Computed values

At the r²SCAN level, AgPd in P4/nmm (4 + 4 superlattice) shows a D_calc of 11.10 g cm⁻³, a mean nearest-neighbor separation of 2.791 Å, a lattice constant a of 2.827 Å, a lattice parameter c of 16.04 Å, an average distance from Ag to its 12 nearest neighbors of 2.869 Å and an average distance from Pd to its 12 nearest neighbors of 2.792 Å.
At the HSE12s level, monoclinic Cd3AsClI2 in Pm, monoclinic (on the lattice of Cd3SbClI2) shows a calculated minimum direct band gap of 1.615 eV.
At the LAK level, rhombohedral Ti2Se3 in R-3c, rhombohedral (+1% biaxial strain in the (0001) plane, other dimensions held) shows a D(E) averaged from about 0.2 eV below to about 0.2 eV above EF of 0.443 states/eV per atom.
According to MACE-MPA-0 (machine-learned potential), orthorhombic Ti6Mn3Tl2In in Cmmm, orthorhombic has a polycrystalline shear wave velocity of 1.862 km/s and a θD from the mean sound velocity of 245.2 K.
At the HISS level, Ti2NiAl3 in R-3m (on the lattice of Ti2PdAl3) shows a lowest zone-center optical phonon frequency (negative if imaginary) of 106.0 cm-1.
According to GGA-PBEsol, monoclinic ordered Y3Zn2In0.5Ga0.5 in C2/m, monoclinic has a θD from the mean sound velocity of 291.0 K.
According to rVV10, monoclinic As4O5 in P2_1/m, monoclinic has a conduction-band effective mass of 0.59 m_e.
At the PET-OMAD-S (machine-learned potential) level, NaAuSe2 in C2/m shows a K0 of 29 GPa.
At the LDA level, orthorhombic K2MgBrClI2 in Immm, orthorhombic shows a calculated energy gap of 3.5 eV.
According to GGA-PBEsol, monoclinic MgZnCdSe2Te in Cm, monoclinic has a conduction-band effective mass of 0.09 m_e.
According to GGA-PBEsol, tetragonal CoPt2Fe2 in I4mm, tetragonal has a lowest zone-center optical phonon frequency (negative if imaginary) of 76.51 cm-1.
According to r²SCAN, orthorhombic ordered In0.8Al0.2P in Imm2, orthorhombic has a D_calc of 4.329 g cm⁻³, a mean nearest-neighbor separation of 2.480 Å, a lattice constant a of 4.110 Å, a length of lattice vector b of 20.58 Å, a lattice parameter c of 5.815 Å and an average distance from In to its 4 nearest neighbors of 2.551 Å.
At the r²SCAN+D3(BJ) level, monoclinic ordered InTe0.25Se0.5S0.25 in Cm, monoclinic (-3% biaxial strain in the (100) plane) shows a strain energy per atom of 14.92 meV per atom and an average in-plane normal stress (+ tensile, − compressive) of -2.728 GPa.
At the r²SCAN level, hexagonal Ti2AlN in P6_3/mmc, hexagonal (-2% uniaxial strain along [1-100]) shows a lowest zone-center optical phonon frequency (negative if imaginary) of 108.1 cm-1.
According to r²SCAN+SOC, hexagonal Ti2PtCuAl2 in P-6m2, hexagonal has a D(E) averaged from about 0.2 eV below to about 0.2 eV above EF of 0.811 states/eV per atom.
At the GGA-PBEsol level, Ca4Pt2FeNiN2 in I4/mmm (+1.6% biaxial strain in the (001) plane) shows a mean atomic volume of 17 Å³ per atom.
According to LDA, tetragonal Al3PAs2 in I-4m2, tetragonal (at 1 GPa) has a calculated energy gap of 1.4 eV.
According to MACE-MPA-0 (machine-learned potential), cubic Y6InSnC2 in Fm-3m, cubic has a formation enthalpy of -0.6 eV atom⁻¹.
At the r²SCAN+rVV10 level, monoclinic InAlSe2Te in Cm, monoclinic (-1.6% biaxial strain in the (001) plane) shows a D(E) averaged from about 0.2 eV below to about 0.2 eV above EF of 0.071 states/eV per atom, a strain energy per atom of 5.398 meV per atom and an average in-plane normal stress (+ tensile, − compressive) of -2.103 GPa.
At the vdW-DF-cx level, orthorhombic ZrAgInSn in Pmmm, orthorhombic shows a mean atomic volume of 21 Å³ per atom.
According to PET-OMat-S (machine-learned potential), rhombohedral ordered AlP0.2As0.2Sb0.6 in R3m, rhombohedral has a Hill shear modulus of 31.55 GPa, a Young's modulus E in the Hill approximation of 79.63 GPa, a C11 of 101.6 GPa, a C12 of 34.78 GPa, a C13 of 28.37 GPa and a C33 of 115.9 GPa.
According to GGA-PBEsol, chalcopyrite CdGeAs2 in I-42d, tetragonal (-3% uniaxial strain along [110]) has a strain energy per atom of 5.686 meV per atom and a uniaxial tensile stress (negative in compression) of -2.416 GPa.
At the r²SCAN level, orthorhombic Sc2Al2AsS3 in Imm2, orthorhombic shows a mean atomic volume of 18 Å³ per atom.
At the HSE level, rhombohedral ordered In0.75Al0.25As in R3m, rhombohedral (+2.4% uniaxial strain along [11-20]) shows a calculated energy gap of 0.7 eV.
According to r²SCAN, orthorhombic HfSi2GeO8 in Cmm2, orthorhombic (at 1.5 GPa) has a lattice constant a of 6.100 Å, a length of lattice vector b of 6.311 Å, a lattice parameter c of 5.777 Å, a D_calc of 6.500 g cm⁻³, a mean nearest-neighbor separation of 1.814 Å and a shortest bond length from Si to its first coordination sphere of 1.758 Å.
When Al0.5In0.5N (alloy, wurtzite, P63mc) is measured, the optical gap is 2.56 eV (film, sputtered on sapphire, degenerate n-type 10^20-10^21 cm-3, Burstein-Moss shifted). At the HSE level, tetragonal ordered Al0.5In0.5N in P-4m2, tetragonal shows a calculated minimum direct band gap of 2.254 eV.
According to PET-OMAD-S (machine-learned potential), WMoRh2 in Cmmm has a lowest zone-center optical phonon frequency (negative if imaginary) of 76.35 cm-1.
According to HISS, In2Al2PAs3 in R3m (+3.38% shear strain between [1-100] and [11-20]) (remark: without LO-TO splitting) has a top zone-centre optical mode of 387 cm-1.
At the r²SCAN+D4 level, cubic Mg2C in Fm-3m, cubic (+1.5% biaxial strain in the (110) plane) shows a mean atomic volume of 14 Å³ per atom.
At the PET-MAD-S 1.6 (machine-learned potential) level, HfZrAs2S2 in Imm2 shows a K0 of 98 GPa.
At the GGA-PBEsol level, LaCN2F in Cmcm shows a total (electronic + ionic) dielectric constant of 15.
According to HISS, tetragonal ordered Ga0.8Al0.2As in I-4, tetragonal has a polycrystalline P-wave velocity of 5.446 km/s, a polycrystalline shear wave velocity of 3.210 km/s and a θD from the mean sound velocity of 375.2 K.